quartz (SiO2) (P3_221), oxygen-site fluorine paired with fluorine in an interstitial position (F_O–F_i), charge -1, spin 1/2, about C1 symmetry, nucleus: O with 2 Si at 1.60 to 1.63 Å, 1.63 Å from the atom with the most spin by DFT-HSE06 (remark: this charge is never the stable one) → a_iso(¹⁷O) -44.2 MHz, anisotropic ¹⁷O hyperfine coupling constant b (A∥ = a + 2b) -4.42 MHz, e²qQ/h for ¹⁷O -5.36 MHz, nuclear quadrupole coupling asymmetry η 0.35, integrated spin magnetization in the atom's Voronoi volume 0.028 electrons, s-orbital spin population in the atom's PAW sphere 0.005 electrons